* GaZn11Mg (space group C2/m): r²SCAN nearest neighbours (Zn–Zn) 2.53 Å, nearest neighbours (Zn–Ga) 2.57 Å, nearest neighbours (Mg–Zn) 3.09 Å
* FrPN2 (space group C2/c): r²SCAN nearest neighbours (P–N) 1.66 Å, nearest neighbours (Fr–N) 3.36 Å
* Rb3Mn2Cl8 (space group C2/m): r2SCAN+U+rVV10 nearest neighbours (Mn–Cl) 2.28 Å, nearest neighbours (Rb–Cl) 3.15 Å
* Sr3FeSbO7 (space group I4mm): r2SCAN+U nearest neighbours (Sb–O) 1.91 Å, nearest neighbours (Fe–O) 1.96 Å, nearest neighbours (Sr–O) 2.35 Å
* Cs2Pb2I5Br (space group Amm2): r2SCAN+rVV10 nearest neighbours (Pb–Br) 2.97 Å, nearest neighbours (Pb–I) 3.17 Å, nearest neighbours (Cs–Br) 3.73 Å, nearest neighbours (Cs–I) 3.89 Å
* V12Si3As (space group Pmmm): r²SCAN nearest neighbours (V–V) 2.28 Å, nearest neighbours (V–Si) 2.60 Å, nearest neighbours (V–As) 2.63 Å
* Ag5Ga2Al2 (space group C2/m): r²SCAN nearest neighbours (Ag–Ga) 2.69 Å, nearest neighbours (Ag–Al) 2.72 Å
* Ni2USiC (space group Cmcm): r²SCAN nearest neighbours (Ni–C) 1.93 Å, nearest neighbours (Ni–Si) 2.30 Å, nearest neighbours (U–C) 2.47 Å